Calculated properties

PBEsol+DMFT gives NbCrN (space group P4/nmm, #129) a largest persistent d-electron local moment in the paramagnet of 0.102 μB, a largest instantaneous d-electron local moment of 1.915 μB and a mass enhancement m*/m of 1.223.
LDA predicts that the (101) surface of MgHf4Zr5 (space group P4/mmm) (9.3 Å film) (remark: doubtful: it includes the strain energy of another functional's geometry) has an E_surf of 2.02 J m-2.